Calculated properties

DFT (LDA) predicts that NiCo2Si6 (space group Immm, #71) has an E_f of -0.60 eV/atom.
PET-OMat-S (machine-learned potential) gives YAu4In (space group F-43m) an E_f of -0.47 eV/atom.
rev-vdW-DF2 predicts that WReS2Se2 (space group P-6m2) has an E_f of -0.46 eV/atom.
LAK predicts that TaNbSTe3 (space group P3m1, #156) (remark: doubtful: it includes the strain energy of another functional's geometry) has an E_f of -0.55 eV/atom.
DFT-PBEsol gives LuI2 (space group Fm-3m) an E_f of -1.03 eV/atom.
PET-OMat-S (machine-learned potential) predicts that AlTa3C2 MAX phase has an E_f of -0.60 eV/atom.
PET-OMAD-S+D3(BJ) (machine-learned potential) gives BaMgS2 (space group R-3m) an E_f of -1.84 eV/atom.
DFT-PBEsol gives RuCu (space group Cmmm) an E_f of 0.42 eV/atom.
rev-vdW-DF2 predicts that In2CuAg (space group P4mm, #99) has an E_f of 0.08 eV/atom.
DFT-PBE gives Al2GaScO6 (space group R3, #146) (remark: doubtful: it includes the strain energy of another functional's geometry) an E_f of -2.90 eV/atom.
MACE-MPA-0 (machine-learned potential) gives TaTiGe2Si2 (space group F222, #22) an E_f of -0.40 eV/atom.
DFT-r2SCAN gives Ag3Se2 (space group P-421m, #113) an E_f of -0.07 eV/atom.
PBE+U gives Mn2Pr3Sb3O14 (space group R-3m, #166) an E_f of -2.69 eV/atom.
DFT-PBE predicts that ZrHfBa2O6 (space group P4/mmm, #123) (remark: doubtful: it includes the strain energy of another functional's geometry) has an E_f of -3.29 eV/atom.
PBE+U predicts that MnCu2SiO4 (space group Pc, #7) has an E_f of -1.85 eV/atom.
WC predicts that Al3NP2 (space group P3m1, #156) (remark: doubtful: it includes the strain energy of another functional's geometry) has an E_f of -0.61 eV/atom.
SevenNet-0 (machine-learned potential) gives MgZn3O4 (space group Pmn21) an E_f of -1.77 eV/atom.
Experiment gives ScF3 (Pm-3m) a formation enthalpy of -380 kcal/mol (298 K). DFT-PBE gives cubic scandium(III) fluoride an E_f of -3.97 eV/atom.
SevenNet-l3i5 (machine-learned potential) gives yttrium orthoniobate (space group P21/c, #14) an E_f of -3.00 eV/atom.
DFT-PBE predicts that RuTiPb2O6 (space group P4/mmm, #123) has an E_f of -1.61 eV/atom.
DFT-PBE predicts that Pt6GeSi2 (space group P-62m, #189) has an E_f of -0.50 eV/atom.
PET-OMAD-S (machine-learned potential) predicts that Pb3C2Ge (space group P3m1, #156) has an E_f of 1.20 eV/atom.
DFT-r2SCAN gives Zn4SSe3 (space group Cc) an E_f of -0.87 eV/atom.
PBE+D3(BJ) predicts that GaInS2 (space group P-6m2, #187) has an E_f of -0.63 eV/atom.